We ran scalar-relativistic CCSD(T) on a two-atom system of uncharged H and Ga in free space (collision: head-on, energy: CM frame, electronic state: lowest found) (remark: not checked against measurements) and found that its minimum interatomic separation R_min in a collision at 1000 eV is 0.1628 Å and its minimum interatomic separation R_min in a collision at 3000 eV is 0.0828 Å.
When a Zn atom (bonded to 4 O; 3.52 Å from the defect) at an O vacancy (charge 0; the missing O was bonded to 1 In, 1 Ga and 1 Zn; nearest metals Ga at 1.5 Å, In at 1.9 Å, Zn at 2.5 Å, Ga at 3.4 Å and Zn at 3.5 Å) in amorphous multicomponent oxide with In, Ga and Zn cations in a mole ratio of 2:1:1 is calculated with r2SCAN (remark: such values missed their lab check; a learned potential made the glass), the ⁶⁷Zn quadrupolar coupling constant C_Q is -37.0 MHz and the electric-field-gradient (EFG) asymmetry η is 0.13.
We ran transition-state theory on rev-vdW-DF2//r²SCAN+rVV10 on HfCl4 adsorbed on a full inhibitor layer of pivalic acid (bound by tBuCOOH + OH* → C5H9O2* + H2O; 2.8 per nm²), less one molecule per cell, on a-SiO2 (4.1 OH/nm²) (1.45 nm² supercell, gas pressure 10 Pa) (remark: not checked against measurements; one patch of a glass that a learned potential made; the slab has a lower form; with estimated vibrations) and found that its log10 of the fractional coverage of physisorbed or chemisorbed intact molecules in equilibrium with the gas at 250 °C, not counting reactions is -4.1.
When the Ge_Si–N_i pair in Si (charge -1, C1 symmetry, local vibrational mode: the highest of 2, an asymmetric Si-N-Si stretch) is calculated with r2SCAN, the isotopic shift in harmonic frequency on replacing the defect's ¹⁴N with ¹⁵N is -33.0 cm⁻¹.
We ran r²SCAN+rVV10//rev-vdW-DF2 on CH3N(CH2)CH3 on Al/Rh-terminated RhAl(110) (remark: the same calculation in rev-vdW-DF2 missed its lab check) and found that its formation energy w.r.t. CH4(g) + NH3(g) + H2(g) is 2.33 eV.
We ran RPBE//r²SCAN+rVV10 on the reaction HCl(g) → HCl(surface, split or whole) on amorphous HfO2 with 6.7 OH per nm², after adsorbing 6.7 HCl per nm² (1.20 nm² cell) (remark: not checked against measurements; a rebuilt layer, which a real surface needn't reach; one patch of a glass that a learned potential made) and found that its cumulative average reaction energy up to this coverage, starting from zero is -0.56 eV and its average ΔE of reaction over the coverage range from 5.0 per nm² to the present coverage is -0.74 eV.
We ran r2SCAN on a Ga atom (bonded to 4 O; 2.93 Å from the defect) at interstitial H (charge +1; as a hydroxyl; nearest metals In at 2.5 Å, In at 2.7 Å, In at 2.7 Å, Ga at 2.8 Å and Ga at 2.9 Å) in a-InGaO (In:Ga = 3:1) (remark: not checked against measurements; a learned potential made the glass; includes a lasting rearrangement of the glass; without the cell's charged background, about 0.2 eV higher per unit of positive charge; with the core hole its sign may differ) and found that its Ga 1s BE shift (initial state only) vs. mean Ga BE of the defect-free film is 0.06 eV and its Ga 1s binding energy shift in the initial-state approximation, relative to the same atom without the defect is 0.14 eV.
When a Si atom (bonded to 3 Ru of the surface) of the adsorbed product of the step SiH2* → SiH* + H* (earlier: SiH4 dissociates at its bond to H, then the fragment gives H to the face) on clean Ru(0001) surface (coverage = 0.99/nm2) is calculated with RPBE ΔSCF on r²SCAN+rVV10 geometries (remark: its lab check passed, but had no case like this; one H had left the Si atom beforehand, which the equation doesn't show; the product may have lower forms), the Si 2p3/2 core-level binding energy relative to E_F (calibrated against one experimental peak) is 98.52 eV.
We ran HISS on near-interfacial V_O defect with one F atom added, a-SiO2 on a-InGaZnO4, model #2 (6.4 angstroms inside the InGaZnO4 (amorphous) from interface 2) (remark: one site in one model; includes a wider rearrangement of the stack; a lower structure may be missing; not checked against measurements) and found that its detachment energy of fluorine as a free atom when the Fermi level lies at the valence band edge of amorphous InGaZnO4 is 1.39 eV, its binding energy of F relative to a free F atom (positive if bound), Fermi level at midgap of amorphous InGaZnO4 is 3.17 eV and its E_bind of F (isolated-atom reference, positive = stable against loss of the atom), E_F at the amorphous InGaZnO4 CBM is 4.94 eV.
When TiCl4 adsorbed on hydroxylated rutile SnO2(110), with 4.7 terminal OH and 4.7 bridging OH per nm² (adsorbed without dissociation, 0.78/nm²) is calculated with r²SCAN+rVV10, the shortest bond length between an Ti atom of the adsorbate and an O atom of the surface is 2.11 Å, the O-H(surf)···Cl hydrogen bond length (shortest, H···Cl) is 2.06 Å and the maximum adsorption-induced Ti–Cl bond length change is 0.321 Å.
We ran r²SCAN+rVV10 on B4-type GaN with 25% of its cation sites occupied by Sc, columnar dopant ordering along the c axis (stress-free conditions, Ga36Sc12N48 computational cell, 48 formula units reversing polarization by the lowest-barrier unconstrained path located) (remark: not checked against measurements) and found that its energy barrier for polarization reversal is 98.5 meV per formula unit.
We ran r2SCAN on an O vacancy in amorphous In-Ga-Zn oxide (In:Ga:Zn = 1:2:1) (171-atom sample no. 6) (remark: a learned potential made the glass; not checked against measurements) and found that its mean O-site energy relative to the most stable form identified, over all O sites, +2 charge state, local relaxations only is 1.98 eV and its energy standard deviation over every O site, q = +2, local relaxation only is 0.77 eV.
We ran HSE06 on r²SCAN geometries on a Ga atom (bonded to 5 O; 3.41 Å from the defect) at interstitial H (charge -1; as H on metal; nearest metals Zn at 1.6 Å, Zn at 1.8 Å, In at 2.7 Å, In at 2.7 Å and Zn at 3.2 Å) in amorphous InGaZnO4 (a-InGaZnO4) (remark: such values missed their lab check; a learned potential made the glass; usually not the lowest form at this charge; includes a lasting rearrangement of the glass; the sign means little, as η is near 1) and found that its C_Q(⁷¹Ga) is -8.5 MHz.
We ran transition-state theory on rev-vdW-DF2//r²SCAN+rVV10 on bis(ethylcyclopentadienyl)ruthenium adsorbed on a full inhibitor layer of butylamine (bound by BuNH2 → C4H10N* + ½ H2; 6.1 per nm²), less one molecule per cell, on clean Cu(111) surface (A = 1.48 nm² per cell) (remark: not checked against measurements; with estimated vibrations) and found that its Arrhenius activation energy of molecular desorption at 250 °C is 0.56 eV, its base-10 logarithm of the rate constant for desorption of the intact molecule in s⁻¹ at 150 °C is 11.6 and its base-10 logarithm of the rate constant for desorption of the intact molecule in s⁻¹ at 250 °C is 12.9.
We ran rev-vdW-DF2 on the Al(C2H5)3Cl* fragmentation step giving Al(C2H5)2Cl* + C2H5* on an Al3Sc(111) slab with an Al/Sc mixed termination and found that its aluminum-carbon distance in the activated complex (bond being broken) is 2.29 Å, its transition-state imaginary-mode wavenumber with immobile slab atoms, sign dropped is 308 cm⁻¹, its Bader charge on the adsorbate in the transition state (net) is -0.81 e and its ΔZPE‡ (forward) is -0.04 eV.
When the ligand-exchange equilibrium [WO2F3(H2O)]⁻ + HF ⇌ [WOF4(OH)]⁻ + H2O in water is calculated with ωB97M-V/SMD//B3LYP-D4 with 12 explicit outer waters plus a DLPNO-CCSD(T) correction found without them (remark: not checked against measurements, and ωB97M-V/SMD's mean absolute error on binding constants is 1.8 log units), the common logarithm of the reaction equilibrium constant at 25 °C is -5.5.
We ran HSE06 on a stack of amorphous SiO2 between W(110) electrodes with 1.8 more O per nm² (interface 1) (remark: one small model of the interface; this method failed its lab check on electron barriers) and found that its hole barrier height from the Fermi level to the oxide VBM is 4.65 eV.
We ran HSE06 on Co_i in zinc-blende Si0.5Ge0.5 (chemically ordered alloy, most stable configuration at every charge state) (remark: the spin is unsure; not checked against measurements) and found that its isotropic elastic dipole in charge state 0 (positive for lattice expansion) is 2.8 eV.
We ran scalar-relativistic Hartree-Fock on a two-atom system of uncharged H and Ne in free space (lowest-energy state found, classical scattering from the repulsive branch, as a function of c.m. collision energy) (remark: not checked against measurements) and found that its momentum transfer cross-section σ_mt at a collision energy of 100 eV is 0.405 Å², its momentum transfer cross-section σ_mt at a collision energy of 300 eV is 0.169 Å² and its momentum transfer cross-section σ_mt at a collision energy of 1000 eV is 0.0475 Å².
When an added Cu atom in a-Al2SiO5 (q = +2, midgap Fermi level, mean over the most stable site in each supercell) is calculated with HSE06 on r²SCAN geometries (remark: not checked against measurements; a learned potential made the glass), the incorporation energy relative to an isolated Cu atom is -1.01 eV.
We ran ωB97X-D3(BJ) on gaseous MoO2Cl2(NMe3) (name: dichlorodioxo(trimethylamine)molybdenum) and found that its q_Hirshfeld(Mo) is 0.84 e, its Hirshfeld partial charge on each oxygen atom is -0.32 e, its Hirshfeld partial charge on each chlorine atom is -0.22 e and its Hirshfeld charge on the trimethylamine ligand is 0.24 e.
We ran r²SCAN on r²SCAN+rVV10 geometries on an F atom (in F3W; bonded to W, and to Mo of the surface; one of 2 alike) of the adsorbed product of the step WF4* → WF3* + F* (earlier: WF6 dissociates at its bond to F, then the fragment gives F to the face) on clean Mo(110) surface (coverage = 0.89/nm2) (remark: the product may have lower forms) and found that its Bader effective charge of fluorine in the ground state is -0.70 e, its F Bader charge (core-hole state, incl. hole charge) is -0.05 e and its adsorbate's uptake of Bader electrons in response to core ionisation (overstates the charge transfer) is 0.71.
We ran B2GP-PLYP-D3(BJ)//ωB97X-D3(BJ) on gaseous Ru(PhEt)(dmbd) (name: (2,3-dimethylbutadiene)(ethylbenzene)ruthenium) (remark: not checked against measurements) and found that its vertical ionization energy is 6.94 eV and its IE_ad is 6.37 eV.
We ran LDA on vacancy-compensated Gd-doped Pca2₁ Hf0.5Zr0.5O2, Gd on 6.25% of cation sites and vacancies on 1.56% of O sites ((111) film, +3% epitaxial strain, one Hf15Zr15Gd2O63 SQS supercell) (remark: not checked against measurements) and found that its direction-averaged clamped-strain static permittivity is 29.3, its low-frequency dielectric constant along the growth direction at constant strain is 28.1, its tr(ε_∞)/3 is 5.24, its ε_11^S (static, a = long axis) is 22.3, its static dielectric tensor component ε_22 at constant strain is 30.3 and its ε_c at fixed strain (static, polar axis) is 35.4.